With HSE06, we obtain for stillwellite-type BaBPO5 a calculated energy gap of 7.60 eV. With HSE06, we obtain for In2Te5(I) in Cc a calculated energy gap of 1.33 eV.